First-principles data

## Rb3BiNp2O9 (P-3m1)
r²SCAN+U results
convex hull distance ΔE_hull: 20 meV atom⁻¹
density ρ: 7.36 g/cm3

## τ-phase U2Co21B6
r2SCAN results
shear modulus: 87.8 GPa
Young modulus: 234 GPa
lateral contraction ratio ν: 0.33
density ρ: 10 g/cm3
K: 235 GPa
Ranganathan–Ostoja-Starzewski anisotropy index: 0.00